Computed values

At the PET-OMat-S (machine-learned potential) level, the Ag_Cu defect (site 2 of 2) in Cu3VS2Te2 [Cmm2] (1 out of 12) shows a substitution energy E_sub of 0.35 eV.

At the SevenNet-l3i5 (machine-learned potential) level, a vanadium atom occupying a Ti lattice site in scandium titanium silicide (ScTiSi) [P4/nmm] (1 out of 8) shows a substitution energy E_sub of 0.11 eV.

According to r2SCAN, Te substituting for Sb (site 2 of 4) in In8PAs3Sb4 [Cm] (1 in 12) (remark: doubtful) has a substitution energy E_sub of -0.10 eV.

At the mBEEF level, the Re_Fe defect in K2FeC4O4 [Fddd] (1 out of 4) (remark: doubtful: it includes the strain energy of another functional's geometry) shows a substitution energy E_sub of 1.72 eV.

According to PBEsol, In substituting for Cd (next to 4 Te) in Mg2Cd2SeTe3 [R3m] (1 in 8) has a substitution energy E_sub of 0.84 eV.

According to r2SCAN, Sn substituting for Co in D019 WCo3 [P63/mmc] (1 in 18) has a substitution energy E_sub of 1.70 eV.

At the r2SCAN level, the Se_Sb defect (site 1 of 8) in indium gallium aluminum antimonide (In3Ga4AlSb8) [Pm] (1 out of 16) (remark: doubtful) shows a substitution energy E_sub of -0.18 eV.

According to HSE06, Fe substituting for Sn in Sr2SnO4 [P42/ncm] (1 in 4) (remark: doubtful) has a substitution energy E_sub of 1.31 eV.

According to HSE06, the Sb_Hf defect in hafnium germanide (Hf2Ge) [I4/mcm] (1 out of 16) has a substitution energy E_sub of 2.05 eV.

At the PBEsol level, the Y_La defect (12-fold site) in intermetallic La5Cu2Bi [I4/mcm] (1 out of 20) (remark: doubtful: the cells may differ in a second way, such as a distortion that only some of them made, so their differences needn't come from the stated change) shows a substitution energy E_sub of -0.13 eV.

At the r2SCAN level, the Pt_W defect in barium tungsten oxide (BaWO4) [C2/c] (1 out of 4) shows a substitution energy E_sub of 11.07 eV.

At the vdW-DF-C09 level, the Mn_Cu defect in intermetallic Ca2YCu2 [P4/mbm] (1 out of 12) (remark: doubtful: it includes the strain energy of another functional's geometry) shows a substitution energy E_sub of 1.65 eV.

At the LDA level, Se substituting for S in Zr2PS2 [R-3m] (1 in 14) (remark: doubtful: it includes the strain energy of another functional's geometry) shows a substitution energy E_sub of 0.50 eV.

According to PBEsol, the N_C defect (site 1 of 4) in ordered Sn0.125Si0.875C [C2] (1 out of 24) (remark: doubtful: the cell isn't fully relaxed) has a substitution energy E_sub of -0.63 eV.

At the r2SCAN level, the Co_Os defect in gadolinium osmium silicide (GdOs2Si2) [I4/mmm] (1 out of 10) shows a substitution energy E_sub of 0.04 eV.

At the r2SCAN level, the Y_W defect (14-fold site) in β-W (1 out of 32) (remark: doubtful) shows a substitution energy E_sub of 2.85 eV.

At the r2SCAN level, the Cu_Ge defect (site 2 of 2) in α-Ge3N4 (1 out of 12) shows a substitution energy E_sub of 4.86 eV.

According to HSE06, Y substituting for Ca in SrCa2Mg9 [R-3m] (1 in 8) has a substitution energy E_sub of 0.00 eV.

At the LDA level, the O_N defect in Al4NPAs2 [Pmm2] (1 out of 4) shows a substitution energy E_sub of -2.31 eV.

According to SevenNet-l3i5 (machine-learned potential), the Au_Ge defect (site 1 of 2) in Ge-III (1 out of 48) has a substitution energy E_sub of 0.39 eV.

At the r2SCAN+SOC level, the La_Y defect in intermetallic YAu8Al2 [C2/m] (1 out of 4) (remark: doubtful: it includes the strain energy of another functional's geometry) shows a substitution energy E_sub of 0.10 eV.

According to mBEEF, the Ge_Pb defect (site 4 of 4) in Pb4Sn2S3Se3 [P1] (1 out of 8) (remark: doubtful: it includes the strain energy of another functional's geometry) has a substitution energy E_sub of 1.03 eV.

According to HSE06, the Sr_La defect (3-fold site) in intermetallic La5Pt2Sn [Fmmm] (1 out of 20) (remark: doubtful: it includes the strain energy of another functional's geometry) has a substitution energy E_sub of 0.48 eV.

According to r2SCAN, the Cs_Ba defect (next to 12 Ag and 6 Au) in intermetallic Ba2Au5Ag5 [Pmmm] (1 out of 4) has a substitution energy E_sub of 1.79 eV.

At the PBEsol level, the Ni_Ir defect (4-fold site) in lanthanum silver iridium germanide (La2AgIr3Ge4) [C222] (1 out of 9) shows a substitution energy E_sub of 0.16 eV.

According to LDA, As substituting for Al (site 2 of 2) in Al4Zr2C5 [R-3m] (1 in 12) (remark: doubtful: it includes the strain energy of another functional's geometry) has a substitution energy E_sub of 2.04 eV.

At the rev-vdW-DF2 level, Br substituting for O (4-fold site) in Cd2SnO4 [Pbam] (1 in 16) (remark: doubtful: it includes the strain energy of another functional's geometry) shows a substitution energy E_sub of 2.96 eV.

According to revTPSS, the Bi_P defect in Ta3AsP2 [P-6m2] (1 out of 8) (remark: doubtful: it includes the strain energy of another functional's geometry) has a substitution energy E_sub of 4.22 eV.

At the r2SCAN level, the Y_Ca defect (next to 6 Ca and 8 Pd) in intermetallic Ca3LaPd4 [P4/mmm] (1 out of 12) shows a substitution energy E_sub of -0.62 eV.

According to PBEsol, the Hg_Al defect (next to 2 Al and 6 Cu) in intermetallic Ca2Cu7Al3 [P2/m] (1 out of 6) has a substitution energy E_sub of 0.39 eV.

At the optB88-vdW level, the Hf_Ca defect in calcium copper platinum germanide (CaCuPtGe2) [I-4m2] (1 out of 5) (remark: doubtful: it includes the strain energy of another functional's geometry) shows a substitution energy E_sub of 1.66 eV.

At the GAM level, the Y_Ca defect in calcium silver germanide (CaAgGe2) [Pnma] (1 out of 8) (remark: doubtful: it includes the strain energy of another functional's geometry) shows a substitution energy E_sub of -0.25 eV.